## CsCeO2 (space group P4/mmm), -1% uniaxial strain along [001]
DFT-PBE results
remark: doubtful
electronic density of states near the Fermi level (within about 0.2 eV): 0.867 states/eV per atom
spin polarisation in the vicinity of the Fermi level: 82.62 %

## Ge1 Na2 Zn1 (space group Cmcm, No. 63), +1.2% shear strain between [010] and [100]
revPBE results
remark: doubtful
electronic density of states near the Fermi level (within about 0.2 eV): 0.082 states/eV per atom

## Be3 O3 Te1 Zn1 (space group Pm, No. 6)
DFT-PBE results
electronic density of states near the Fermi level (within about 0.2 eV): 0.081 states/eV per atom

## Al1 C1 Hf1 Si1 (space group R3m, No. 160)
DFT-PBE results
electronic density of states near the Fermi level (within about 0.2 eV): 0.401 states/eV per atom
mean Fermi velocity ⟨vF⟩: 5.120 10⁵ m/s

## Hf2 N5 Nb2 Zr1 (space group Immm, No. 71), +2.25% biaxial strain in the (001) plane
DFT-PBE results
electronic density of states near the Fermi level (within about 0.2 eV): 0.460 states/eV per atom

## nickeline (NiAs), on the lattice of MnAs
DFT-PBE results
electronic density of states near the Fermi level (within about 0.2 eV): 0.555 states/eV per atom
mean Fermi velocity ⟨vF⟩: 5.675 10⁵ m/s
largest single-site spin moment (m_max): 0.000 μ_B

## S1 Se1 Zr1 (space group P-6m2, No. 187)
GFN1-xTB (tight binding) results
remark: doubtful: it relaxed to a cell whose proportions differ from the given one's by over 8%
electronic density of states near the Fermi level (within about 0.2 eV): 0.273 states/eV per atom

## S1 Se1 Sn1 (space group P6₃mc, No. 186)
DFT-r2SCAN results
electronic density of states near the Fermi level (within about 0.2 eV): 0.339 states/eV per atom

## TiWN2 (space group P4/mmm)
WC results
electronic density of states near the Fermi level (within about 0.2 eV): 0.556 states/eV per atom
mean Fermi velocity ⟨vF⟩: 6.326 10⁵ m/s

## C2 Nb2 Ta1 V1 (space group Cm, No. 8), +3.6% uniaxial strain along [100]
DFT-PBE results
electronic density of states near the Fermi level (within about 0.2 eV): 0.426 states/eV per atom
energy relative to the unstrained structure: 8.217 meV/atom
applied uniaxial stress (σ > 0 for tension): 6.179 GPa

## AgAuSn (space group I4/mmm)
DFT-r2SCAN results
electronic density of states near the Fermi level (within about 0.2 eV): 0.329 states/eV per atom

## Cr2Tl (space group I4/mmm), +1.5% biaxial strain in the (001) plane
DFT-PBE results
electronic density of states near the Fermi level (within about 0.2 eV): 1.000 states/eV per atom
mean Fermi velocity ⟨vF⟩: 2.823 10⁵ m/s
energy relative to the unstrained structure: 3.898 meV/atom
mean in-plane normal stress in the tension-positive convention: 2.743 GPa

## Au2 Mn1 (space group I4/mmm, No. 139), at 10 GPa
AM05 results
electronic density of states near the Fermi level (within about 0.2 eV): 0.300 states/eV per atom
mean Fermi velocity ⟨vF⟩: 8.209 10⁵ m/s
spin polarisation in the vicinity of the Fermi level: -0.13 %
largest single-site spin moment (m_max): 3.885 μ_B
experiment: Au2 Mn1 (tetragonal, I4/mmm) at ambient pressure: ordered moment = 3.04 μB (for Mn, 290 K)

## Ge1 I2 Mg1 O2 (space group Pmm2, No. 25)
DFT (LDA) results
electronic density of states near the Fermi level (within about 0.2 eV): 0.378 states/eV per atom

## Ti7 V1 (space group P-6m2, No. 187), +2% biaxial strain in the (0001) plane
DFT-PBEsol results
electronic density of states near the Fermi level (within about 0.2 eV): 1.381 states/eV per atom
energy relative to the unstrained structure: 5.072 meV/atom
mean in-plane normal stress in the tension-positive convention: 2.973 GPa

## Nb (space group Fm-3m)
SCAN results
electronic density of states near the Fermi level (within about 0.2 eV): 1.414 states/eV per atom
mean Fermi velocity ⟨vF⟩: 5.239 10⁵ m/s

## Fe4 Mn1 Ni3 Pt2 (space group Pm, No. 6), +0.5% uniaxial strain along [010]
DFT-PBE results
electronic density of states near the Fermi level (within about 0.2 eV): 0.699 states/eV per atom
spin polarisation in the vicinity of the Fermi level: -42.73 %
largest single-site spin moment (m_max): 3.367 μ_B
energy relative to the unstrained structure: 0.158 meV/atom
applied uniaxial stress (σ > 0 for tension): 1.050 GPa

## Hf1 N4 Nb3 (space group R-3m, No. 166)
AM05 results
electronic density of states near the Fermi level (within about 0.2 eV): 0.395 states/eV per atom

## FeCo9 (space group P-6m2), +4.5% uniaxial strain along [1-100]
DFT-PBE results
electronic density of states near the Fermi level (within about 0.2 eV): 0.969 states/eV per atom
spin polarisation in the vicinity of the Fermi level: -65.44 %
largest single-site spin moment (m_max): 2.459 μ_B
energy relative to the unstrained structure: 12.89 meV/atom
applied uniaxial stress (σ > 0 for tension): 8.643 GPa

## Au2BiSn (space group P-6m2)
WC results
electronic density of states near the Fermi level (within about 0.2 eV): 0.451 states/eV per atom

## B33 CuZr, +1.5% biaxial strain in the (100) plane
rev-vdW-DF2 results
electronic density of states near the Fermi level (within about 0.2 eV): 0.987 states/eV per atom
mean Fermi velocity ⟨vF⟩: 2.368 10⁵ m/s
energy relative to the unstrained structure: 4.117 meV/atom
mean in-plane normal stress in the tension-positive convention: 2.412 GPa

## NaCl-type YS
DFT-PBEsol results
electronic density of states near the Fermi level (within about 0.2 eV): 0.442 states/eV per atom
mean Fermi velocity ⟨vF⟩: 8.959 10⁵ m/s

## In3AlN2P2 (space group P3m1), on the lattice of Ga3AlN2P2
DFT-PBE results
electronic density of states near the Fermi level (within about 0.2 eV): 0.114 states/eV per atom

## Zr2Fe (space group I4/mcm), +2.25% shear strain between [001] and [110]
DFT-PBEsol results
electronic density of states near the Fermi level (within about 0.2 eV): 1.005 states/eV per atom
energy relative to the unstrained structure: 0.734 meV/atom
shear stress: 0.582 GPa

## Ag1 Na2 Sn1 (space group P6₃/mmc, No. 194), +1.5% uniaxial strain along [0001]
DFT-PBEsol results
electronic density of states near the Fermi level (within about 0.2 eV): 0.550 states/eV per atom

## Hf2 Si4 Ta1 V1 (space group Pmmm, No. 47)
DFT-PBE results
electronic density of states near the Fermi level (within about 0.2 eV): 0.535 states/eV per atom

## Bi1 Li2 P1 Pb1 (space group P4mm, No. 99)
DFT-PBEsol results
electronic density of states near the Fermi level (within about 0.2 eV): 0.372 states/eV per atom

## hcp Mg (space group P63/mmc), +1.5% biaxial strain in the (10-10) plane
DFT-PBEsol results
electronic density of states near the Fermi level (within about 0.2 eV): 0.415 states/eV per atom
energy relative to the unstrained structure: 1.889 meV/atom
mean in-plane normal stress in the tension-positive convention: 0.876 GPa

## HfTi3NbN5 (space group R3m)
DFT-PBE results
electronic density of states near the Fermi level (within about 0.2 eV): 0.411 states/eV per atom

## GeZrCSn (space group P3m1)
DFT-PBE results
electronic density of states near the Fermi level (within about 0.2 eV): 0.528 states/eV per atom
mean Fermi velocity ⟨vF⟩: 3.567 10⁵ m/s

## Hf3Zr2C4N (space group Cm), -2% biaxial strain in the (100) plane
DFT-PBE results
electronic density of states near the Fermi level (within about 0.2 eV): 0.157 states/eV per atom

## Al1 B1 La3 (space group Pm-3m, No. 221), on the lattice of La3AlC
SCAN results
electronic density of states near the Fermi level (within about 0.2 eV): 0.930 states/eV per atom